Simulation summary

rev-vdW-DF2 gives the reaction Ru(Me-amd)2(CO)2* → Ru(Me-amd)2(CO)* + CO* on Ru(0001) precovered with 12.6 Si per nm² (1.59 nm² cell, Me-amd: N,N'-dimethylacetamidinate) (remark: this method missed its lab check on clean surfaces' barriers; the layer has a lower arrangement that the search missed; the surface itself rearranges; the layer rearranges into a lower form than its reference; the search may have missed a lower arrangement of the layer; DFT didn't follow the whole path; it binds differently on the clean surface) an energy of the transition state less that on the clean surface, both relative to the gas of 2.79 eV.